DFT results

Crystal & Case & Functional & Result \\
\hline
antipolar Pbca phase of ZrO$_{2}$ with Er substituted on 6.25% of the cation sites and 1.56% of the O sites vacant for charge compensation & film constrained in plane to the (111) net of the polar phase, biaxially strained by -2%, own lowest-energy orientation, alloy modeled by one Zr$_{30}$Er$_{2}$O$_{63}$ SQS & r²SCAN+rVV10 & Q$_{Bader}$(Er), mean 2.19 e; Q$_{Bader}$(Zr), mean 2.68 e; Q$_{Bader}$(O), mean -1.35 e \\
Er-doped polar orthorhombic Hf$_{0.5}$Zr$_{0.5}$O$_{2}$ (Pca2₁) with Er on 6.25% of cation sites and charge-compensating vacancies on 1.56% of O sites & film constrained in plane to the (001) net of the polar phase, biaxially strained by +2%, own lowest-energy orientation, alloy modeled by one Hf$_{15}$Zr$_{15}$Er$_{2}$O$_{63}$ SQS & r²SCAN+rVV10 & Q$_{Bader}$(Er), mean 2.21 e; Q$_{Bader}$(Hf), mean 2.73 e; Q$_{Bader}$(Zr), mean 2.69 e; Q$_{Bader}$(O), mean -1.36 e \\